First-principles data

* scandium tin oxide (Sc₆Sn₂O) (space group Fm-3m), (111) slab, d_slab = 10.2 Å: r2SCAN mean nearest-neighbour distance 2.427 Å, slab thickness d between the centres of the outermost atoms 7.800 Å, minimum interatomic distance 2.213 Å